DFT results

Formula  Symmetry  Case  Functional  Remark  Result
cubic indium(III) arsenide  F-43m  carbon replacing indium (C_{In}), defect charge of +1  HSE06  from a small supercell, whose images affect the defect strongly  diagonal element of the isotropic on-site force-constant matrix of C 10.7 eV/Å²
beta-silicon carbide  -  -  GGA-PBEsol  -  diagonal element of the isotropic on-site force-constant matrix of C 24.3 eV/Å²
zinc-blende BP  F-43m  C on P's site, charge -1  GGA-PBEsol  from a small supercell, whose images affect the defect strongly  diagonal element of the isotropic on-site force-constant matrix of C 20.7 eV/Å²
C  Fd-3m  -  r²SCAN  -  diagonal element of the isotropic on-site force-constant matrix of C 46.2 eV/Å²
diamond-cubic germanium  Fd-3m  carbon interstitial (C_{i}), net charge: +1, unpaired electrons: 1  r²SCAN  rough, as its electronic state depends on the k-points  on-site spring constant k_min of carbon in the most compliant direction 2.6 eV/Å²; intermediate principal on-site spring constant k_mid of carbon 21.5 eV/Å²; on-site force constant of C along the stiffest direction 23.5 eV/Å²
wurtzite AlN  P63mc  C on Al's site, charge +1  HSE06  -  on-site spring constant k_min of carbon in the most compliant direction 24.6 eV/Å²; intermediate principal on-site spring constant k_mid of carbon 24.6 eV/Å²; on-site force constant of C along the stiffest direction 26.4 eV/Å²
wurtzite zinc(II) oxide  P63mc  carbon replacing zinc (C_{Zn}), charge state +2, C relaxed off-center  r²SCAN  rough, as an atom is too loosely held to be harmonic  on-site spring constant k_min of carbon in the most compliant direction 19.8 eV/Å²; intermediate principal on-site spring constant k_mid of carbon 59.8 eV/Å²; on-site force constant of C along the stiffest direction 60.6 eV/Å²
zinc blende gallium(III) arsenide  F-43m  carbon replacing arsenic (C_{As}), defect charge of -1  HSE06  -  diagonal element of the isotropic on-site force-constant matrix of C 14.9 eV/Å²
c-boron nitride  -  carbon replacing nitrogen (C_{N}), defect charge of -1  r²SCAN  -  diagonal element of the isotropic on-site force-constant matrix of C 45.7 eV/Å²
magnesia  Fm-3m  carbon replacing magnesium (C_{Mg}), charge state +2, C relaxed off-center  r²SCAN  -  on-site spring constant k_min of carbon in the most compliant direction 21.3 eV/Å²; intermediate principal on-site spring constant k_mid of carbon 67.8 eV/Å²; on-site force constant of C along the stiffest direction 67.8 eV/Å²
bixbyite In2O3  Ia-3  C on O's site, charge +4, C relaxed off the site, like an interstitial beside a vacancy  GGA-PBEsol  rough, as an atom is too loosely held to be harmonic  on-site spring constant k_min of carbon in the most compliant direction 7.5 eV/Å²; intermediate principal on-site spring constant k_mid of carbon 45.4 eV/Å²; on-site force constant of C along the stiffest direction 56.0 eV/Å²
β-silicon nitride  P63/m  carbon replacing nitrogen (C_{N}), site: N, Wyckoff 2c (3-fold axis), charge state: -1  GGA-PBEsol  -  on-site spring constant k_min of carbon in the most compliant direction 7.2 eV/Å²; intermediate principal on-site spring constant k_mid of carbon 44.6 eV/Å²; on-site force constant of C along the stiffest direction 44.6 eV/Å²